DFT results

A sheet of chromic chloride was studied in r2SCAN, where its largest on-site spin moment equals 2.893 Bohr magnetons.
Within PBE, tetragonal lead zirconate titanate 50/50 (P4mm) is found to have a formation energy of -2.39 eV atom⁻¹.
Within PBEsol, a (100)-oriented tetragonal Mg$_{4}$HgTe$_{5}$ surface (I-4) (film thickness 10.2 Å) is found to have an E$_{vac}$ − E$_{VBM}$ of 5.56 eV.
A neutral vanadium vacancy defect (Va$_{\mathrm{V}}$) in rutile vanadium(IV) oxide (24-site supercell, μ_O at the O-rich limit) was studied in LDA, where its defect formation enthalpy ΔH$_{f}$ equals -2.95 eV.
Within rev-vdW-DF2, B substituting for Ge in GeSb2Te4 (R3m) (1 in 4) is found to have a unit cell dimension a of 4.270 Å, a length of lattice vector c of 41.41 Å, an average distance from the impurity site to the 3 nearest atoms of 2.218 Å and a volume change per atom of 0.004 %.
monoclinic Ti$_{2}$Sc$_{2}$O$_{7}$ (C2/m) was studied in LDA, where its mass per unit volume equals 3.549 g/cm3, its mean nearest-neighbour (NN) spacing equals 1.859 Å, its unit cell dimension a equals 6.296 Å, its lattice parameter b equals 8.772 Å, its length of lattice vector c equals 5.121 Å and its angle β between the conventional lattice vectors a and c equals 100.0 degrees.
A neutral titanium vacancy defect (VTi) (site 3 of 3) in tetragonal Ti$_{3}$SrBa$_{2}$O$_{9}$ (P4mm) (30-atom supercell, elemental reference states) was studied in SevenNet-0 (machine-learned potential), where its defect formation enthalpy ΔH$_{f}$ equals 13.62 eV.
Within PBEsol, orthorhombic Sn$_{2}$ZrHfPb$_{4}$O$_{12}$ (Amm2) is found to have an electron effective mass m* of 0.34 mₑ.
Within PET-OMAD-S (machine-learned potential), trigonal NbTa$_{2}$C$_{3}$ (P-3m1) is found to have a compression modulus of 295 GPa.
A neutral germanium vacancy defect (VGe) (site 5 of 7) in trigonal Ge$_{7}$C (P-3m1) (simulation box of 48 atoms) was studied in PBEsol, where its mean outward NN displacement Δr around the defect equals -0.473 Å and its maximum host-atom displacement equals 0.510 Å.
A sheet of WMoTe4 was studied in r2SCAN, where its N(E) within ~0.4 eV of E$_{F}$ equals 0.199 states/eV per atom.
A neutral fluorine vacancy defect (VF) in elpasolite (dipotassium sodium aluminum hexafluoride) (40-atom supercell, elemental reference states) was studied in PBE+D3 (remark: doubtful: it includes the strain energy of another functional's geometry), where its defect formation enthalpy ΔH$_{f}$ equals 6.73 eV.
rhombohedral ZnMg$_{3}$Se$_{4}$ (R-3m) was studied in PET-MAD-S 1.6 (machine-learned potential), where its single-crystal elastic constant C44 equals 34.89 GPa, its Voigt-Reuss-Hill Poisson ratio ν$_{VRH}$ equals 0.272, its longitudinal sound speed in the polycrystalline material equals 5.018 km s⁻¹, its S-wave velocity of the polycrystalline material equals 2.810 km s⁻¹ and its elastic Debye temperature θ$_{D}$ equals 342.3 K.
Within PBE, the (100) surface of SnSi2Ge3 (I-4m2) (4.1 Å film, hydrogen-capped) is found to have a slab thickness between the outermost non-H nuclei of 2.144 Å and a minimum interatomic distance excluding H atoms of 2.395 Å.
Within r2SCAN+rVV10, monoclinic HfSnGe$_{2}$O$_{8}$ (P2) (remark: doubtful) is found to have a directionally averaged hole effective mass (harmonic mean) of 1.491 mₑ.
Within PW91, a (11-20)-oriented alpha-germanium(II) telluride surface (R3m) (film thickness 8.3 Å) (remark: doubtful: it includes the strain energy of another functional's geometry) is found to have a surface formation energy of 0.18 J/m2.